wurtzite AlN [P63mc] was studied in r²SCAN, where its distance from Al to N (the 3 nearest N) equals 1.89 Å, its stretching force constant between Al and N (the 3 nearest N) equals 9.0 eV/Å², its distance from Al to N (the 4th nearest N) equals 1.90 Å and its stretching force constant between Al and N (the 4th nearest N) equals 8.2 eV/Å². Within PBEsol, the Al interstitial (Al_i) in β-trisilicon tetranitride [P63/m] (q = +3) is found to have a distance from Al to N (the 6 nearest N) of 2.27 Å and a stretching force constant between Al and N (the 6 nearest N) of -1.6 eV/Å². Within PBEsol, Al incorporated on the Ga sublattice (AlGa) in gallium mononitride (GaN) (charge state q = 0) is found to have a distance from Al to N (the 4 nearest N) of 1.90 Å and a stretching force constant between Al and N (the 4 nearest N) of 8.5 eV/Å².